Crystal & Symmetry & Case & Method & Valence-band deformation potential [eV] \\
\hline
chalcopyrite BeGeN₂ & - & temperature: 300, bands: hse06, carriers: holes, doping: 19 & strained cells' levels (r2SCAN, without spin-orbit coupling) & 2.0 \\
Sb4Se5S & R3m & temperature: 600, bands: hse06, carriers: holes, doping: 19 & strained cells' levels (r2SCAN, without spin-orbit coupling) & 5.1 \\
Zn2Sn2AsP3 & C2 & - & strained cells' levels (r2SCAN, without spin-orbit coupling) & 1.7 \\
SnCdAg₂Te₄ & I-4 & temperature: 300, bands: hse06, carriers: holes, doping: 19 & strained cells' levels (r2SCAN, without spin-orbit coupling) & 2.9 \\
Cd₂CaSb₂ & P-3m1 & temperature: 600, bands: hse06, carriers: holes, doping: 19 & strained cells' levels (r2SCAN, without spin-orbit coupling) & 2.2 \\
CuAuGaAlTe4 & I-4 & temperature: 600, bands: hse06, carriers: holes, doping: 19 & strained cells' levels (r2SCAN, without spin-orbit coupling) & 1.8 \\
MgCdSe4 & R-3 & temperature: 600, bands: hse06, carriers: holes, doping: 19 & strained cells' levels (r2SCAN, without spin-orbit coupling) & 1.0 \\
TeSe₂ & P2/c & temperature: 300, bands: hse06, carriers: holes, doping: 19 & strained cells' levels (r2SCAN, without spin-orbit coupling) & 1.0 \\
CoThSb & F-43m & temperature: 900, bands: hse06, carriers: holes, doping: 19 & strained cells' levels (r2SCAN, without spin-orbit coupling) & 1.5 \\
RbAu & Fm-3m & temperature: 300, bands: hse06, carriers: holes, doping: 19 & strained cells' levels (r2SCAN, without spin-orbit coupling) & 0.5 \\
half-Heusler IrHfSb & - & temperature: 900, bands: hse06, carriers: holes, doping: 19 & strained cells' levels (r2SCAN, without spin-orbit coupling) & 2.6 \\
LaAsSe & Pnma & temperature: 600, bands: hse06, carriers: holes, doping: 19 & strained cells' levels (r2SCAN, without spin-orbit coupling) & 3.1 \\
SnIn₄ZnRu₂ & P4₂/m & temperature: 600, bands: hse06, carriers: holes, doping: 19 & strained cells' levels (r2SCAN, without spin-orbit coupling) & 1.0 \\
ordered CdAs₀.₂₅P₀.₇₅ & P2₁ & temperature: 600, bands: hse06, carriers: holes, doping: 19 & strained cells' levels (r2SCAN, without spin-orbit coupling) & 1.2 \\
FeSi-type OsSi & P2₁3 & temperature: 600, bands: hse06, carriers: holes, doping: 19 & strained cells' levels (r2SCAN, without spin-orbit coupling) & 2.2 \\
IrSbAs & P2₁/c & temperature: 600, bands: hse06, carriers: holes, doping: 19 & strained cells' levels (r2SCAN, without spin-orbit coupling) & 1.9 \\